formula & symmetry & system & theory & remark & λ & electron MFP at 300 K [nm] \\
\hline
cubic AuNb$_6$Ta & Pm-3, #200 & - & PBEsol & doubtful & 1.456 & 1.082 \\
C54 Si$_2$Ti & - & -1.6% (100) biaxial strain & PBEsol & - & 0.252 & 14.00 \\
cubic Mo$_2$TaZr & Fm-3m, #225 & - & r2SCAN & - & 0.769 & 4.601 \\
orthorhombic NiSiV & Imma, #74 & at the lattice parameters of NbNiSi & PBEsol & - & 0.422 & 2.466 \\
cubic Ru$_3$Ta & Pm-3m, #221 & - & PBEsol & - & 0.704 & 5.242 \\
monoclinic CuIn$_3$Sr$_2$ & Cm, #8 & at the lattice parameters of Sr$_2$AuIn$_3$ & r2SCAN & - & 0.570 & 4.788 \\
LaYNiCu & Amm2 & - & r2SCAN & - & 0.701 & 2.763 \\
monoclinic Ta$_3$W & P2/m, #10 & - & PBEsol & - & 0.613 & 5.682 \\